Simulation summary

second TS in the aqueous Al-O bond-breaking reaction between HCl and the AlCl2(H2O)-OAl(OH)2(H2O) cluster model of Al2O3, 3 further explicit waters, etchant at 1 mol/L, its parts already together, a path on which the metal first binds the new group; at this point: Al-O breaks by ωB97M-V/SMD//B3LYP-D4 => Wiberg bond order (WBO) of the aluminum–oxygen bond to the leaving group 0.08, IAO partial charge of the central Al 1.08 e, IAO atomic charge on the departing O atom -0.97 e
TS of H$_3$O⁺-assisted aqueous acid hydrolysis of the Al–O bond in the AlF$_2$(H$_2$O)–OAl(OH)$_2$(H$_2$O) cluster model of Al$_2$O$_3$, 3 further explicit waters, etchant at 1 mol/L, hydrolysis; at this point: Al-O breaks by ωB97M-V/SMD//B3LYP-D4 => Wiberg bond order (WBO) of the aluminum–oxygen bond to the leaving group 0.07
the first transition state in the aqueous cleavage of the Al-O bond of Al(OH)F(H2O)-OAl(OH)2(H2O) (a cluster model of Al2O3) by HF2⁻, 3 further explicit waters, etchant at 1 mol/L, a path on which the metal first binds the new group; at this point: Al-F forms by ωB97M-V/SMD//B3LYP-D4 => Wiberg bond order (WBO) of the aluminum–oxygen bond to the leaving group 0.47, IAO partial charge of the central Al 1.54 e, IAO atomic charge on the departing O atom -0.91 e, Al-F Wiberg bond order (forming bond) 0.12